{"compound": "In2AlN3", "space_group": "Cmc21", "system": "neutral V_{In} (site 2 of 2), 24 atoms per supercell", "method": "PBE0", "total magnetization of the cell [μ_B]": 3, "largest on-site spin moment [μ_B]": 0.558}
{"compound": "GaSe", "system": "Si substituting for Ga in a sheet, 1 in 18", "method": "DFT-PBE", "remark": "doubtful", "total magnetization of the cell [μ_B]": 0.428, "largest on-site spin moment [μ_B]": 0.020}
{"compound": "SnSi2O6", "space_group": "C2", "system": "Al_{Sn}, 1 out of 4", "method": "PBEsol+D3(BJ)", "total magnetization of the cell [μ_B]": 1, "largest on-site spin moment [μ_B]": 0.146}
{"compound": "CaIn2O4", "space_group": "Fd-3m", "system": "neutral Ca vacancy, 28-atom cell", "method": "DFT-PBEsol", "total magnetization of the cell [μ_B]": 1.997, "largest on-site spin moment [μ_B]": 0.382}
{"compound": "corundum-type In2O3", "space_group": "R-3c", "system": "Mo_{In}, 1 out of 16", "method": "r2SCAN+rVV10", "total magnetization of the cell [μ_B]": 2.926, "largest on-site spin moment [μ_B]": 1.646}
{"compound": "MnSnO3", "space_group": "R3c", "system": "Ga substituting for Sn, 1 in 8", "method": "DFT-PBEsol", "total magnetization of the cell [μ_B]": 0.582, "largest on-site spin moment [μ_B]": 3.859}
{"compound": "NaNbSe2", "space_group": "P63/mmc", "system": "Ba_{Na}, 25% Ba doping, +1.2% biaxial strain in the (0001) plane", "method": "DFT-PBE", "remark": "doubtful", "total magnetization of the cell [μ_B]": 0.059, "largest on-site spin moment [μ_B]": 0.009}
{"compound": "RbScO2", "space_group": "P63/mmc", "system": "Pb_{Sc}, (0001)-oriented, in-plane biaxial strain of -4.5%, 1 of 8 sites doped", "method": "r2SCAN+rVV10", "remark": "doubtful", "total magnetization of the cell [μ_B]": 0.125, "largest on-site spin moment [μ_B]": 0.020}
{"compound": "CrAlO2Cl2", "space_group": "Pmm2", "system": "Co substituting for Cr, 1 in 4", "method": "rev-vdW-DF2", "total magnetization of the cell [μ_B]": 11, "largest on-site spin moment [μ_B]": 2.657}
{"compound": "Ba2PbTiO6", "space_group": "P4mm", "system": "neutral V_{Ti}, 40 atoms per supercell", "method": "PBEsol+U", "total magnetization of the cell [μ_B]": 3.999, "largest on-site spin moment [μ_B]": 0.761}
{"compound": "ordered Ga0.5Al1.5O3", "space_group": "R3", "system": "neutral V_{Ga}, 40 atoms per supercell", "method": "DFT (LDA)", "total magnetization of the cell [μ_B]": 3, "largest on-site spin moment [μ_B]": 0.421}
{"compound": "cotunnite-type SnCl2", "system": "Sb_{Sn}, 1 out of 8", "method": "rev-vdW-DF2", "total magnetization of the cell [μ_B]": 0.999, "largest on-site spin moment [μ_B]": 0.333}
{"compound": "filled skutterudite LaFe4Sb12", "system": "Ru_{Fe}, x_Ru = 25%", "method": "PW91", "total magnetization of the cell [μ_B]": 0.566, "largest on-site spin moment [μ_B]": 0.218}
{"compound": "2H-WSe2", "space_group": "P63/mmc", "system": "neutral W vacancy, 24-atom cell", "method": "PBE+D3(BJ)", "remark": "doubtful: the moment doesn't fit the electron count, so bands are partly filled on this k-mesh", "total magnetization of the cell [μ_B]": 0.750, "largest on-site spin moment [μ_B]": 0.096}
{"compound": "Sc2O3", "space_group": "P-3m1", "system": "N substituting for O (6-fold site), 11.1% N", "method": "DFT (LDA)", "total magnetization of the cell [μ_B]": 1, "largest on-site spin moment [μ_B]": 0.442}
{"compound": "GaAl2Sb3", "space_group": "P3m1", "system": "Si_{Ga} (site 1 of 2), 1 out of 6", "method": "revTPSS", "remark": "doubtful", "total magnetization of the cell [μ_B]": 0.342, "largest on-site spin moment [μ_B]": 0.037}